Computed values

When Zn4Ni5Si [P4/mmm] is calculated with PBEsol (remark: doubtful: it includes the strain energy of another functional's geometry), the formation energy is -0.31 eV per atom.